DFT results

Task: estimate the DFT-HSE06 result for Zn_Ga–Fe_Ga in beta-gallium oxide (charge 0, spin 2, on the Ga site with 4 O at a mean 1.84 Å and the Ga site with 6 O at a mean 2.00 Å, about C1 symmetry, nucleus: Fe with 6 O at 1.75 to 2.13 Å, part of the defect and with the most spin) (remark: transition-metal guests' couplings missed their lab check; the orbital term is left out, and may be large).
Answer: ⁵⁷Fe principal HFCC (least of the three by magnitude) -12.8 MHz, principal component of the ⁵⁷Fe hyperfine tensor (second largest in magnitude) -17.1 MHz, largest-magnitude principal value of the ⁵⁷Fe hyperfine tensor -26.1 MHz and core contribution to A_iso(⁵⁷Fe) -31.0 MHz